SevenNet-0 (machine-learned potential) predicts that CoNiCu (P4mm) has a second-order elastic constant C44 of 68.77 GPa, a Voigt-Reuss-Hill Poisson ratio ν_VRH of 0.364, an isotropic aggregate VP of 5.425 km s⁻¹, a transverse wave speed cT in a polycrystalline solid of 2.509 km s⁻¹ and an elastic Debye temperature θD of 375.4 K.
HSE gives BaAuIn5 (P4/mmm) a second-order elastic constant C44 of 17.72 GPa, a Voigt-Reuss-Hill Poisson ratio ν_VRH of 0.287, an isotropic aggregate VP of 3.014 km s⁻¹, a transverse wave speed cT in a polycrystalline solid of 1.647 km s⁻¹ and an elastic Debye temperature θD of 181.0 K.
GGA-PBEsol predicts that MoNiAl2 (P4/mmm) (remark: doubtful: differences from other cells or methods may come from unequal k-meshes, smearings or other settings) has a second-order elastic constant C44 of 115.2 GPa.
DFT-LDA gives TaNi2Sn (Fm-3m) a second-order elastic constant C44 of 90.91 GPa, a Voigt-Reuss-Hill Poisson ratio ν_VRH of 0.391, an isotropic aggregate VP of 4.770 km s⁻¹, a transverse wave speed cT in a polycrystalline solid of 2.014 km s⁻¹ and an elastic Debye temperature θD of 281.7 K.
PET-MAD-S 1.6 (machine-learned potential) predicts that BaYPd2Ga2 (P-3m1) has a second-order elastic constant C44 of 19.00 GPa, a Voigt-Reuss-Hill Poisson ratio ν_VRH of 0.348, an isotropic aggregate VP of 3.655 km s⁻¹, a transverse wave speed cT in a polycrystalline solid of 1.763 km s⁻¹ and an elastic Debye temperature θD of 206.3 K.
MACE-MPA-0 (machine-learned potential) gives In4Al3P2Sb5 (R3m) a second-order elastic constant C44 of 17.08 GPa, a Voigt-Reuss-Hill Poisson ratio ν_VRH of 0.320, an empirical Vickers hardness estimate of 2.970 GPa, an isotropic aggregate VP of 3.961 km s⁻¹, a transverse wave speed cT in a polycrystalline solid of 2.039 km s⁻¹ and an elastic Debye temperature θD of 217.9 K.
PET-OMAD-S (machine-learned potential) predicts that ZrTi2Al4 (I4/mmm) has a second-order elastic constant C44 of 64.49 GPa, a Voigt-Reuss-Hill Poisson ratio ν_VRH of 0.239, an isotropic aggregate VP of 6.689 km s⁻¹, a transverse wave speed cT in a polycrystalline solid of 3.915 km s⁻¹ and an elastic Debye temperature θD of 503.9 K.
PET-OMat-S (machine-learned potential) gives Sr2Cu3Sn (R-3m) a second-order elastic constant C44 of 16.77 GPa, a Voigt-Reuss-Hill Poisson ratio ν_VRH of 0.326, an isotropic aggregate VP of 3.569 km s⁻¹, a transverse wave speed cT in a polycrystalline solid of 1.812 km s⁻¹ and an elastic Debye temperature θD of 215.8 K.
PET-OMat-S (machine-learned potential) predicts that CdBeZn2S4 (P3m1) has a second-order elastic constant C44 of 23.10 GPa, a Voigt-Reuss-Hill Poisson ratio ν_VRH of 0.317, an isotropic aggregate VP of 5.142 km s⁻¹, a transverse wave speed cT in a polycrystalline solid of 2.659 km s⁻¹ and an elastic Debye temperature θD of 325.8 K.
MACE-MPA-0+D3(BJ) (machine-learned potential) gives Mg2Cd5Te7 (R3m) a second-order elastic constant C44 of 9.22 GPa, a Voigt-Reuss-Hill Poisson ratio ν_VRH of 0.371, an isotropic aggregate VP of 3.206 km s⁻¹, a transverse wave speed cT in a polycrystalline solid of 1.450 km s⁻¹ and an elastic Debye temperature θD of 149.5 K.
PET-MAD-S 1.6 (machine-learned potential) gives ZnCN2 (R-3m) a second-order elastic constant C44 of 18.60 GPa, a Voigt-Reuss-Hill Poisson ratio ν_VRH of 0.358, an isotropic aggregate VP of 6.380 km s⁻¹, a transverse wave speed cT in a polycrystalline solid of 2.996 km s⁻¹ and an elastic Debye temperature θD of 457.7 K.
PET-OMAD-S (machine-learned potential) gives LuIn3GaN5 (R3m) a second-order elastic constant C44 of 35.47 GPa, a Voigt-Reuss-Hill Poisson ratio ν_VRH of 0.343, an isotropic aggregate VP of 5.186 km s⁻¹, a transverse wave speed cT in a polycrystalline solid of 2.538 km s⁻¹ and an elastic Debye temperature θD of 345.5 K.
PET-MAD-S 1.6 (machine-learned potential) gives ScPt2Zn3 (P6/mmm) a second-order elastic constant C44 of 53.56 GPa, a Voigt-Reuss-Hill Poisson ratio ν_VRH of 0.333, an isotropic aggregate VP of 4.291 km s⁻¹, a transverse wave speed cT in a polycrystalline solid of 2.146 km s⁻¹ and an elastic Debye temperature θD of 283.4 K.
PET-OMAD-S (machine-learned potential) predicts that ZrMo2N (P4/nmm) has a second-order elastic constant C44 of 92.79 GPa, a Voigt-Reuss-Hill Poisson ratio ν_VRH of 0.294, an isotropic aggregate VP of 6.698 km s⁻¹, a transverse wave speed cT in a polycrystalline solid of 3.617 km s⁻¹ and an elastic Debye temperature θD of 502.5 K.
Stillinger-Weber (force field) predicts that ordered HgSe0.2Te0.8 (R3m) has a second-order elastic constant C44 of 13.57 GPa, a Voigt-Reuss-Hill Poisson ratio ν_VRH of 0.346, an isotropic aggregate VP of 2.807 km s⁻¹, a transverse wave speed cT in a polycrystalline solid of 1.361 km s⁻¹ and an elastic Debye temperature θD of 142.7 K.
PET-OMAD-S (machine-learned potential) gives Ti2ZnSb3 (P-4m2) a second-order elastic constant C44 of 58.72 GPa, a Voigt-Reuss-Hill Poisson ratio ν_VRH of 0.254, an isotropic aggregate VP of 4.830 km s⁻¹, a transverse wave speed cT in a polycrystalline solid of 2.774 km s⁻¹ and an elastic Debye temperature θD of 340.6 K.
PET-OMat-S (machine-learned potential) gives Cd2GeSiN4 (I-4) a second-order elastic constant C44 of 111.2 GPa, a Voigt-Reuss-Hill Poisson ratio ν_VRH of 0.286, an isotropic aggregate VP of 6.444 km s⁻¹, a transverse wave speed cT in a polycrystalline solid of 3.528 km s⁻¹ and an elastic Debye temperature θD of 500.7 K.
MACE-MPA-0+D3(BJ) (machine-learned potential) predicts that Cd2SiTe4 (I-42m) has a second-order elastic constant C44 of 16.49 GPa, a Voigt-Reuss-Hill Poisson ratio ν_VRH of 0.333, an isotropic aggregate VP of 2.763 km s⁻¹, a transverse wave speed cT in a polycrystalline solid of 1.381 km s⁻¹ and an elastic Debye temperature θD of 143.2 K.
PET-OMat-S (machine-learned potential) gives LaPt5P (P4/mmm) a second-order elastic constant C44 of 17.73 GPa, a Voigt-Reuss-Hill Poisson ratio ν_VRH of 0.398, an isotropic aggregate VP of 3.680 km s⁻¹, a transverse wave speed cT in a polycrystalline solid of 1.516 km s⁻¹ and an elastic Debye temperature θD of 196.5 K.
SevenNet-0 (machine-learned potential) gives Ba3HfTi2O9 (P-3m1) a second-order elastic constant C44 of 93.70 GPa, a Voigt-Reuss-Hill Poisson ratio ν_VRH of 0.249, an isotropic aggregate VP of 6.568 km s⁻¹, a transverse wave speed cT in a polycrystalline solid of 3.798 km s⁻¹ and an elastic Debye temperature θD of 525.0 K.
PET-OMAD-S (machine-learned potential) predicts that Al6AsSb5 (P3m1) has a second-order elastic constant C44 of 26.83 GPa, a Voigt-Reuss-Hill Poisson ratio ν_VRH of 0.262, an empirical Vickers hardness estimate of 4.530 GPa, an isotropic aggregate VP of 4.723 km s⁻¹, a transverse wave speed cT in a polycrystalline solid of 2.682 km s⁻¹ and an elastic Debye temperature θD of 292.2 K.
SevenNet-0 (machine-learned potential) predicts that NiPtSb2 (P-3m1) has a second-order elastic constant C44 of 21.09 GPa, a Voigt-Reuss-Hill Poisson ratio ν_VRH of 0.461, an isotropic aggregate VP of 3.618 km s⁻¹, a transverse wave speed cT in a polycrystalline solid of 0.977 km s⁻¹ and an elastic Debye temperature θD of 122.8 K.
PET-OMAD-S (machine-learned potential) predicts that BaPdSnSi2 (I4mm) has a second-order elastic constant C44 of 41.60 GPa, a Voigt-Reuss-Hill Poisson ratio ν_VRH of 0.296, an isotropic aggregate VP of 4.347 km s⁻¹, a transverse wave speed cT in a polycrystalline solid of 2.341 km s⁻¹ and an elastic Debye temperature θD of 278.3 K.
PET-OMat-S (machine-learned potential) predicts that TiNbSiC (P-6m2) has a second-order elastic constant C44 of 146.7 GPa, a Voigt-Reuss-Hill Poisson ratio ν_VRH of 0.245, an isotropic aggregate VP of 7.695 km s⁻¹, a transverse wave speed cT in a polycrystalline solid of 4.471 km s⁻¹ and an elastic Debye temperature θD of 620.2 K.
MACE-MPA-0 (machine-learned potential) gives LaZn2Al2 (P4/mmm) a second-order elastic constant C44 of 58.56 GPa, a Voigt-Reuss-Hill Poisson ratio ν_VRH of 0.217, an isotropic aggregate VP of 4.850 km s⁻¹, a transverse wave speed cT in a polycrystalline solid of 2.914 km s⁻¹ and an elastic Debye temperature θD of 351.7 K.
PET-MAD-S 1.6 (machine-learned potential) gives BaSrNF (R3m) a second-order elastic constant C44 of 9.18 GPa and a Voigt-Reuss-Hill Poisson ratio ν_VRH of 0.330.
GGA-PBEsol gives CrSn4 (Im-3m) a second-order elastic constant C44 of 33.42 GPa, a largest local spin magnetic moment μ_spin of 2.510 Bohr magnetons, a Voigt-Reuss-Hill Poisson ratio ν_VRH of 0.257, an isotropic aggregate VP of 3.861 km s⁻¹, a transverse wave speed cT in a polycrystalline solid of 2.208 km s⁻¹ and an elastic Debye temperature θD of 251.9 K.
SevenNet-0 (machine-learned potential) gives MgCdMn4Te6 (P3m1) (remark: not the ground state) a second-order elastic constant C44 of 8.20 GPa, a Voigt-Reuss-Hill Poisson ratio ν_VRH of 0.396, an isotropic aggregate VP of 3.171 km s⁻¹, a transverse wave speed cT in a polycrystalline solid of 1.317 km s⁻¹ and an elastic Debye temperature θD of 137.8 K.
PET-OMAD-S (machine-learned potential) gives ScHfP2 (R-3m) a second-order elastic constant C44 of 105.9 GPa, a Voigt-Reuss-Hill Poisson ratio ν_VRH of 0.266, an isotropic aggregate VP of 5.721 km s⁻¹, a transverse wave speed cT in a polycrystalline solid of 3.230 km s⁻¹ and an elastic Debye temperature θD of 410.9 K.
PET-OMAD-S (machine-learned potential) predicts that MoAs (P-6m2) has a second-order elastic constant C44 of 135.8 GPa, a highest Γ-point phonon frequency of the simulation cell of 288.1 cm-1, a Voigt-Reuss-Hill Poisson ratio ν_VRH of 0.287, an isotropic aggregate VP of 5.854 km s⁻¹, a transverse wave speed cT in a polycrystalline solid of 3.199 km s⁻¹ and an elastic Debye temperature θD of 423.8 K.
EAM (force field) gives Ag5Cu3 (P4/mmm) a second-order elastic constant C44 of 56.53 GPa, a Voigt-Reuss-Hill Poisson ratio ν_VRH of 0.362, an isotropic aggregate VP of 4.114 km s⁻¹, a transverse wave speed cT in a polycrystalline solid of 1.912 km s⁻¹ and an elastic Debye temperature θD of 257.3 K.
PET-OMat-S (machine-learned potential) predicts that VPd6In (P4/mmm) has a second-order elastic constant C44 of 76.90 GPa, a Voigt-Reuss-Hill Poisson ratio ν_VRH of 0.322, an isotropic aggregate VP of 4.734 km s⁻¹, a transverse wave speed cT in a polycrystalline solid of 2.427 km s⁻¹ and an elastic Debye temperature θD of 324.4 K.